crystal, theory, remark, "adsorption energy at the step's foot, from the free atom (negative if bound) [eV]"
Ta adatom at a close-packed Ir(100) step, RPBE, the same calculation in r2SCAN+rVV10 missed its lab check on metal adatoms, -8.885
one Bi adatom at the triangular-microfaceted B step of the Zn(0001) surface, PBEsol, "the same calculation in r2SCAN+rVV10 missed its lab check on metal adatoms; the adatom is metastable, as it's lower once it enters or rearranges the surface", -3.072
a single Cr adatom at a B step (with a triangular microfacet) of Cu(111), r²SCAN+rVV10, this method missed its lab check on metal adatoms, -3.024
Hf adatom at a close-packed Ni(100) step, RPBE, "the same calculation in r2SCAN+rVV10 missed its lab check on metal adatoms; the adatom is metastable, as it's lower once it enters or rearranges the surface", -6.880
Co adatom at a close-packed Ag(100) step, r²SCAN+rVV10, this method missed its lab check on metal adatoms, -3.285
one Ta adatom at the triangular-microfaceted B step of the Al(111) surface, r²SCAN+rVV10, "this method missed its lab check on metal adatoms; the adatom is metastable, as it's lower once it enters or rearranges the surface; the adatom is partly embedded, or the surface buckles under it", -6.041
single adatom of Ti at a step of type A (square microfacet) on Pd(111), r²SCAN+rVV10, "this method missed its lab check on metal adatoms; the adatom is metastable, as it's lower once it enters or rearranges the surface; the slab's magnetism may be an artefact", -6.946
"one adsorbed Re atom at a B-type step (triangular, {111}-like step face) on Re(0001)", RPBE, the same calculation in r2SCAN+rVV10 missed its lab check on metal adatoms, -6.227
a single Co adatom at an A step (with a square microfacet) of Pt(111), PBEsol, the same calculation in r2SCAN+rVV10 missed its lab check on metal adatoms, -5.456
single adatom of Pd at a step of type A (square microfacet) on Ru(0001), r²SCAN+rVV10, this method missed its lab check on metal adatoms; the slab's magnetism may be an artefact, -5.023